DFT results

Within ωB97M-V//ωB97X-D3(BJ), loss of Cl⁺ from gas-phase SnCl<sub>2</sub>(NH<sub>2</sub>)<sub>2</sub>⁺ leaving neutral SnCl(NH<sub>2</sub>)<sub>2</sub> (remark: not checked against measurements) is found to have an energy of dissociation at 0 K of 7.48 eV. FSO<sub>3</sub>H⁻(g, loosely bound complex) → SO<sub>2</sub>(OH)(g) + F⁻(g) (parent molecule: fluorosulfonic acid) was studied in ωB97M-V//ωB97X-D3(BJ) (remark: not checked against measurements), where its energy of dissociation at 0 K equals 3.34 eV. the gas-phase dissociation SiHMe2⁻ → SiHMe⁻ + CH3 was studied in ωB97M-V//ωB97X-D3(BJ) (remark: not checked against measurements), where its energy of dissociation at 0 K equals 3.04 eV. the gas-phase fragmentation pathway [NS]⁺ → [S]⁺ + N was studied in ωB97M-V//ωB97X-D3(BJ) (remark: not checked against measurements), where its energy of dissociation at 0 K equals 6.39 eV.